At the PBE level, AlIn3P2As2 (Pm) shows an average volume per atom of 26.2 Å³ per atom.

According to r2SCAN+D4, a neutral In vacancy (site 4 of 4) in In4AsPO10 (P1) (32-atom cell, from the pure elements) has a defect formation enthalpy ΔH<sub>f</sub> of 5.58 eV.

According to PBE, Cd<sub>4</sub>ZnTe<sub>5</sub> (Imm2, No. 44) (remark: without LO-TO splitting) has a maximum zone-center phonon frequency (no LO-TO splitting) of 163 cm-1.

At the LDA level, a thin (010)-oriented layer of TiMo (approximately 9 Å thick, {110} in cubic notation, with tantalum replacing the outermost titanium) shows a density of states within about 0.2 eV of the Fermi energy of 0.987 states/eV per atom.

According to PBEsol, the (11-20) surface of RbLi4La (P6/mmm) (7.8 Å film) has a vacuum work function of 2.71 eV.

At the PBE level, N-site O (ON) in CsLaNF (R3m, No. 160) (site fraction 1/7) shows an a-axis length of 3.855 Å, a length of lattice vector c of 21.49 Å, an average of the 3 shortest interatomic distances from the doping site of 2.458 Å and a lattice volume change on a per-atom basis of -0.118 %.

At the MACE-MPA-0 (machine-learned potential) level, Bi-site Ti (TiBi) (site 2 of 2) in a sheet of GeBi<sub>2</sub>Te<sub>4</sub> (site fraction 1/8) shows a substitutional energy of -0.72 eV.

At the PBEsol level, the (0001) surface of alpha-quartz SiO2 (P3121) (9.1 Å film) shows an average nearest-neighbor distance of 1.603 Å, a separation of the film's two opposite outermost atomic planes of 8.179 Å and a smallest interatomic separation of 1.529 Å.